Task: estimate the r2SCAN meta-GGA result for interstitial He in Pd4Au3 in Immm.
Answer: He–host binding energy for a single guest atom -3.29 eV, effective volume of one added helium atom 10.2 Å^3 and change in total cell magnetisation on addition of one helium atom 0.00 μB

Task: estimate the r2SCAN meta-GGA result for a He interstitial defect (He$_{\mathrm{i}}$) in Zr$_{3}$RuO in Cmcm.
Answer: He–host binding energy for a single guest atom -2.71 eV, effective volume of one added helium atom 5.5 Å^3 and change in total cell magnetisation on addition of one helium atom 0.00 μB

Task: estimate the r2SCAN meta-GGA result for interstitial He in TiNb3Sn2C2 in P3m1 (remark: in a cell of 24 atoms).
Answer: He–host binding energy for a single guest atom -3.10 eV and effective volume of one added helium atom 10.4 Å^3

Q: What does r2SCAN meta-GGA give for a He interstitial defect (He$_{\mathrm{i}}$) in Zr$_{4}$CN$_{3}$ in R$\bar{3}$m?
A: The He–host binding energy for a single guest atom is -3.81 eV, the effective volume of one added helium atom is 5.2 Å^3 and the change in total cell magnetisation on addition of one helium atom is 0.00 μB.

Q: What does r2SCAN+rVV10 give for a He interstitial defect (He$_{\mathrm{i}}$) in MgHg$_{2}$Se$_{3}$ in Imm2?
A: The He–host binding energy for a single guest atom is -0.39 eV, the effective volume of one added helium atom is 2.8 Å^3 and the change in total cell magnetisation on addition of one helium atom is 0.00 μB.

Q: What does r2SCAN meta-GGA give for a He interstitial defect (He$_{\mathrm{i}}$) in NbRh$_{3}$ in Pm$\bar{3}$m (remark: in a cell of 16 atoms)?
A: The He–host binding energy for a single guest atom is -4.93 eV and the effective volume of one added helium atom is 7.2 Å^3.

Task: estimate the r2SCAN meta-GGA result for a He interstitial defect (He$_{\mathrm{i}}$) in ullmannite-type IrSbSe (remark: in a cell of 12 atoms).
Answer: He–host binding energy for a single guest atom -2.07 eV and effective volume of one added helium atom 6.4 Å^3

Q: What does r2SCAN+rVV10 give for interstitial He in MgHgSeS in R3m?
A: The He–host binding energy for a single guest atom is -0.44 eV, the effective volume of one added helium atom is 4.0 Å^3 and the change in total cell magnetisation on addition of one helium atom is 0.00 μB.